Compound & Space group & Theory & Remark & Energy of mixing from K2CdThTe4 and K2CdThS4 in the P2/m structure [meV/atom] \\
\hline
K$_2$CdThTe$_3$S & Pm & DFT-HSE06 & doubtful: it includes the strain energy of another functional's geometry & 0.248 \\